* V2SiO5 [Fddd], temperature: 600: Boltzmann equation in the hybrid HSE06 average phonon broadening relative to mode frequency at 600 K from the BTE with the HSE06 hybrid functional 2.92 %, fractional contribution of the wave-like channel to κ_ph at T = 600 K (BTE, HSE06 force constants) 14.88 %
* VSiO3 [R-3], temperature: 600: Boltzmann equation in the hybrid HSE06 average phonon broadening relative to mode frequency at 600 K from the BTE with the HSE06 hybrid functional 1.79 %, fractional contribution of the wave-like channel to κ_ph at T = 600 K (BTE, HSE06 force constants) 5.04 %